We ran RPBE-D3//r²SCAN+rVV10 on Ti(OMe)4 adsorbed on a free monolayer of MoS2 (coverage 0.72 per nm², intact) (remark: not checked against measurements; counts from the monomer, though the vapour can be largely dimers) and found that its adsorption energy, negative when adsorption is favourable is -0.63 eV. When Ti(OiPr)4 adsorbed on hydroxylated monoclinic HfO2(-111), with 2.3 terminal OH, 2.3 bridging OH and 2.3 H2O per nm² (coverage 0.57 per nm², intact) is calculated with ωB97M-V//r²SCAN+rVV10 (remark: not checked against measurements; a bond of the surface opens), the adsorption energy, negative when adsorption is favourable is -2.70 eV. We ran optB88-vdW//rev-vdW-DF2 on CH$_3$NCH$_2$ on Si-terminated RhSi(011) (MnP prototype, axes b < a < c) (remark: the same calculation in rev-vdW-DF2 missed its lab check) and found that its surface binding energy of the adsorbate, E$_b$ (negative if bound) is -1.50 eV and its formation energy taking CH$_4$(g), NH$_3$(g) and H$_2$(g) as reference states is 1.55 eV. When SiH$_2$ adsorbate on a bare m-ZrO$_2$($\bar{1}$11) slab (coverage 0.75 per nm², intact) is calculated with HSE06-D3//r²SCAN+rVV10 (remark: not checked against measurements; a bond of the surface opens), the adsorption energy, negative when adsorption is favourable is -2.26 eV. When Rh(acac)(CO)2 adsorbed on Rh(111) precovered with 5.1 H per nm² (1.57 nm² cell, acac: acetylacetonate) is calculated with r²SCAN+rVV10//rev-vdW-DF2 (remark: the same calculation in rev-vdW-DF2 missed its lab check on clean surfaces; the slab's lower magnetic state isn't used), the surface binding energy of the adsorbate, E$_b$ (negative if bound) is -3.82 eV and the ΔΔE_ads vs. clean surface (positive = weaker binding) is 0.12 eV. When CH$_3$NCH$_2$/TaSi$_2$(10$\bar{1}$2) (Si-terminated) is calculated with r²SCAN+rVV10//rev-vdW-DF2 (remark: the same calculation in rev-vdW-DF2 missed its lab check), the surface binding energy of the adsorbate, E$_b$ (negative if bound) is -2.09 eV and the formation energy taking CH$_4$(g), NH$_3$(g) and H$_2$(g) as reference states is 1.40 eV. We ran r²SCAN+rVV10 on SiH2(NMe2)2 adsorbed on α-quartz SiO2(0001) with 9.7 geminal silanols per nm² (coverage 0.70 per nm², intact) (remark: this method missed its lab check) and found that its adsorption energy, negative when adsorption is favourable is -0.66 eV. We ran HSE06-D3//r²SCAN+rVV10 on AlEt3 adsorbed on amorphous Si3N4 with 4.3 NH2 and 4.3 NH per nm² (coverage 0.86 per nm², intact) (remark: not checked against measurements; one small patch, and a learned potential made the glass; counts from the monomer, though the vapour can be largely dimers; the surface is metastable, as it has a lower form) and found that its adsorption energy, negative when adsorption is favourable is -1.94 eV. We ran vdW-DF2 on N2O adsorbed on bare Cu(111) (coverage 1.14 per nm², intact) (remark: the same calculation in r2SCAN+rVV10 missed its lab check; at best metastable, as a reacted form is lower in r2SCAN+rVV10) and found that its adsorption energy, negative when adsorption is favourable is -0.16 eV. We ran RPBE//rev-vdW-DF2 on SiH2I2 adsorbed on Si-terminated CoSi2(111) precovered with 4.0 (Cp) per nm² (1.49 nm² cell) (remark: the same calculation in rev-vdW-DF2 missed its lab check on clean surfaces) and found that its surface binding energy of the adsorbate, E$_b$ (negative if bound) is 0.29 eV. When HNMe2 adsorbed on Ge(100)-(2×1), with one Cl on each dimer atom (coverage 0.78 per nm², intact) is calculated with ωB97M-V//r²SCAN+rVV10 (remark: not checked against measurements), the adsorption energy, negative when adsorption is favourable is -0.60 eV. When NH$_3$ on GaAs(100) (2×2) with As dimers each bearing a single H (coverage 0.78 per nm², intact) is calculated with HSE06-D3//r²SCAN+rVV10 (remark: not checked against measurements), the adsorption energy, negative when adsorption is favourable is -0.36 eV. When RuO$_4$ on fluorinated α-Al$_2$O$_3$(0001) with 15.3 bridging F/nm² (coverage 0.73 per nm², intact) is calculated with RPBE-D3//r²SCAN+rVV10 (remark: not checked against measurements), the adsorption energy, negative when adsorption is favourable is -0.32 eV. We ran ωB97M-V//r²SCAN+rVV10 on TaCl$_5$ at the mono-H-terminated Si(111) surface, one H per topmost Si (coverage 0.87 per nm², intact) (remark: not checked against measurements) and found that its adsorption energy, negative when adsorption is favourable is -0.49 eV. We ran r²SCAN+rVV10 on 1,2,4-triazole adsorbed on bare Co(0001) (coverage 1.19 per nm², intact) (remark: this method missed its lab check) and found that its adsorption energy, negative when adsorption is favourable is -1.18 eV. When PH$_3$ on the bare In$_{0.5}$Ga$_{0.5}$As(110) surface (coverage 0.69 per nm², intact) is calculated with RPBE-D3//r²SCAN+rVV10 (remark: the same calculation in r2SCAN+rVV10 missed its lab check; the alloy is an ordered stand-in), the adsorption energy, negative when adsorption is favourable is -0.60 eV. We ran rev-vdW-DF2 on MoOI adsorbed on Si-terminated t-MoSi$_2$(112) (remark: this method missed its lab check) and found that its surface binding energy of the adsorbate, E$_b$ (negative if bound) is -5.92 eV and its ΔE$_{form}$ (ref. Mo(s), HI(g), H$_2$O(g), H$_2$(g)) is -2.48 eV. We ran ωB97M-V//r²SCAN+rVV10 on trisilylamine adsorbed on bare Cu2O(111) (coverage 0.81 per nm², intact) (remark: not checked against measurements; partly dissociated, with a bond stretched by over 18%; the surface is metastable, as it has a lower form; at best metastable, as a reacted form is lower in r2SCAN+rVV10) and found that its adsorption energy, negative when adsorption is favourable is -1.94 eV. When SiF$_4$ adsorbate on a clean TiO$_2$(101) substrate (anatase phase) (coverage 0.86 per nm², intact) is calculated with RPBE-D3//r²SCAN+rVV10 (remark: not checked against measurements; at best metastable, as a reacted form is lower in r2SCAN+rVV10), the adsorption energy, negative when adsorption is favourable is -0.21 eV. We ran r²SCAN+rVV10//rev-vdW-DF2 on Cu(dmap)2 adsorbed on Al-terminated θ-CuAl2(001) precovered with 1.6 dmap per nm² (1.83 nm² cell, dmap: 1-dimethylamino-2-propoxide) (remark: the same calculation in rev-vdW-DF2 missed its lab check on clean surfaces; the layer rearranges into a higher form than its reference, and a lower one may exist) and found that its surface binding energy of the adsorbate, E$_b$ (negative if bound) is -3.18 eV and its ΔΔE_ads vs. clean surface (positive = weaker binding) is 1.44 eV. When benzene adsorbed on bare NiSi(010), in the setting Pnma, whose b is the shortest axis (coverage 0.89 per nm², intact) is calculated with rev-vdW-DF2 (remark: not checked against measurements; may include a relaxation of the slab itself; the thin slab distorts; the surface is metastable, as it has a lower form), the adsorption energy, negative when adsorption is favourable is -1.19 eV. When Ta(NMe2)5 adsorbed on bare RuAl(110) (coverage 1.00 per nm², intact) is calculated with r²SCAN+rVV10 (remark: this method missed its lab check; at best metastable, as a reacted form is lower in r2SCAN+rVV10), the adsorption energy, negative when adsorption is favourable is -1.82 eV. We ran rev-vdW-DF2//r²SCAN+rVV10 on ZrCp(NMe2)3 adsorbed on a free sheet of graphene (coverage 0.77 per nm², intact) (remark: not checked against measurements) and found that its adsorption energy, negative when adsorption is favourable is -0.66 eV. When NH3 adsorbed on Mo(110) precovered with 12.5 CO per nm² (1.12 nm² cell) is calculated with optB88-vdW//rev-vdW-DF2 (remark: the same calculation in rev-vdW-DF2 missed its lab check on clean surfaces), the surface binding energy of the adsorbate, E$_b$ (negative if bound) is -0.84 eV and the ΔΔE_ads vs. clean surface (positive = weaker binding) is 0.27 eV. We ran rev-vdW-DF2 on tricarbonyl(1,3-cyclohexadiene)ruthenium adsorbed on TiN(111), with a full layer of O in the places of the next N (coverage 1.08 per nm², intact) (remark: not checked against measurements; an idealized termination) and found that its adsorption energy, negative when adsorption is favourable is -0.51 eV. We ran rev-vdW-DF2 on Al(C$_2$H$_5$)$_2$(CH$_3$O)/Al$_3$Ta(110) (Al-terminated) (remark: this method missed its lab check; some starts fell apart, so it may be short-lived) and found that its surface binding energy of the adsorbate, E$_b$ (negative if bound) is -2.15 eV and its ΔE$_{form}$ (ref. Al(s), CH$_4$(g), H$_2$O(g), H$_2$(g)) is 1.11 eV. When WOCl4 adsorbed on Ir(111), with a quarter layer of O in fcc hollows (2×2) (coverage 0.98 per nm², intact) is calculated with rev-vdW-DF2 (remark: not checked against measurements; partly dissociated, with a bond stretched by over 18%; at best metastable, as a reacted form is lower in r2SCAN+rVV10; a bond of the surface opens), the adsorption energy, negative when adsorption is favourable is -2.34 eV. We ran RPBE//rev-vdW-DF2 on AlH$_2$(CH$_3$)(ads) on IrAl(110) with Al/Ir termination (remark: the same calculation in rev-vdW-DF2 missed its lab check; a bond is so stretched that an adsorbate may be little more than its pieces) and found that its surface binding energy of the adsorbate, E$_b$ (negative if bound) is -3.29 eV and its formation energy w.r.t. Al(s) + CH$_4$(g) + H$_2$(g) is -1.74 eV. When AlMe3 adsorbed on GaN(10-10), with one F on each top Ga and one H on each top N (coverage 1.01 per nm², intact) is calculated with HSE06-D3//r²SCAN+rVV10 (remark: not checked against measurements; counts from the monomer, though the vapour can be largely dimers; at best metastable, as a reacted form is lower in r2SCAN+rVV10), the adsorption energy, negative when adsorption is favourable is -1.14 eV. We ran rev-vdW-DF2 on Ni(tmeda)Cl2 adsorbed on Ni(111) (tmeda: tetramethylethylenediamine) (remark: this method missed its lab check; some starts fell apart, so it may be short-lived) and found that its surface binding energy of the adsorbate, E$_b$ (negative if bound) is -2.21 eV and its formation energy referenced to solid Ni and gas-phase CH$_4$, NH$_3$, HCl and H$_2$ is 2.89 eV. When CO$_2$ on rutile-phase SnO$_2$(110) bearing 4.7 singly coordinated OH and 4.7 bridging OH per nm² (coverage 0.78 per nm², intact) is calculated with RPBE-D3//r²SCAN+rVV10 (remark: not checked against measurements; depends on the slab's thickness), the adsorption energy, negative when adsorption is favourable is -0.24 eV. We ran optB88-vdW//rev-vdW-DF2 on CoI$_2$(ads) on CoSi(100) with Co/Si termination (remark: the same calculation in rev-vdW-DF2 missed its lab check) and found that its surface binding energy of the adsorbate, E$_b$ (negative if bound) is -4.35 eV and its formation energy w.r.t. Co(s) + HI(g) + H$_2$(g) is -3.48 eV.